According to HSE06, NaBaSrO₆At in F-43m has a computed Eg^dir of 2.939 eV.
According to SevenNet-l3i5 (machine-learned potential), ordered In₀.₂Al₀.₈P₀.₂Sb₀.₈ in I-4 has a shear modulus (VRH average) of 21.15 GPa, a modulus of elasticity (Hill average) of 55.45 GPa, a C11 of 73.28 GPa, a C12 of 35.06 GPa, a C13 of 38.45 GPa and a C33 of 69.68 GPa.
At the r2SCAN+SOC level, IrCo₃ in Pm-3m (remark: doubtful) shows an average DOS within approximately ±0.2 eV of the Fermi level of 0.842 states/eV per atom.
At the BEEF-vdW level, MnNiSn₄ in P4/mmm (remark: not the ground state) shows a mean atomic volume of 22.3 Å³ per atom.
According to HSE06, ordered In₀.₈Al₀.₂P₀.₈As₀.₂ in R3m (under biaxial strain of -1% in the (11-20) plane) has a strain component in the direction normal to (11-20) of 0.694 %.
At the PBEsol level, TaW₄Cr₄ in I4/mmm (at 9 GPa) shows a mean atomic volume of 13.6 Å³ per atom.
At the optB88-vdW level, ordered AlP₀.₂₅As₀.₇₅ in Amm2 shows a mean atomic volume of 23.2 Å³ per atom.
According to r2SCAN, HgSnBi₂ in Pmmn has an average DOS within approximately ±0.2 eV of the Fermi level of 0.457 states/eV per atom.
According to AM05, Fe₂AlS₂ in I4/mmm has a computed band gap of 0.00 eV.
At the PBEsol level, Ta₂Nb₂VC₅ in R3m (under biaxial strain of -0.75% in the (0001) plane) (remark: doubtful) shows an E_strained − E_unstrained of 2.295 meV per atom.
At the HSE06 level, Mg₂CrTaN₄ in P2/m ([100] axis strained uniaxially by -1.5%) shows a maximum first-shell bond length around magnesium of 2.219 Å and an average transverse strain of 0.263 %.
At the B1WC level, C6H18AlCl3N2 in Pnma (+1% uniaxial strain along [100]) shows a computed Eg^dir of 7.373 eV.
At the MACE-MPA-0 (machine-learned potential) level, ErTi₃N₄ in P6₃/mmc shows a lowest ω_opt(Γ) (< 0 if imaginary) of 66.54 cm⁻¹.
According to SevenNet-0 (machine-learned potential), OsIn₃ in P4₂/mnm has a C44 of 17.75 GPa, a Poisson's ratio (Hill) of 0.407, a speed of sound (longitudinal, polycrystalline) of 3.265 km s⁻¹, a polycrystalline transverse sound velocity of 1.295 km s⁻¹ and a ΘD (elastic) of 153.1 K.
According to PBEsol, SnSiFe6Ge4 in P6/mmm has an E_f of -0.17 eV per atom.
According to r2SCAN, Hf₃VO₈ in R-3m has an E_f of -3.44 eV per atom.
At the LDA level, Au2CO3 in P21/m shows a me* of 0.94 m₀.
According to rVV10, TiPt2Se3Te3 in P3m1 (remark: without LO-TO splitting) has an ω_max(Γ) of 255 cm⁻¹.
According to RPA@PBEsol, MgNbCu₂ in Fm-3m (remark: doubtful: it includes the strain energy of another functional's geometry) has an E_f of 0.07 eV per atom.
According to r2SCAN, W₂Ir₃Ru₃ in P-3m1 (in the unit cell of Nb₂Ir₃Ru₃) has a K0 of 310 GPa.
At the PET-OMat-S (machine-learned potential) level, Pd₆HfGe₄ in P-6m2 (in the unit cell of Ni₆HfGe₄) shows a K0 of 381 GPa.
At the WC level, Ga₂AlP₃ in Cm (under biaxial strain of +2% in the (010) plane) shows a me* of 0.28 m₀.
At the MACE-MPA-0 (machine-learned potential) level, Nb₃Pd₄Si₄ in Immm shows a shear modulus (VRH average) of 66.39 GPa, a modulus of elasticity (Hill average) of 177.4 GPa, a Poisson's ratio (Hill) of 0.336, a speed of sound (longitudinal, polycrystalline) of 5.728 km s⁻¹, a polycrystalline transverse sound velocity of 2.847 km s⁻¹ and a ΘD (elastic) of 385.2 K.
At the PBEsol level, Si₂₄H₅₆BiI₉N₄ in P-1 shows a ΘD (elastic) of 111.7 K.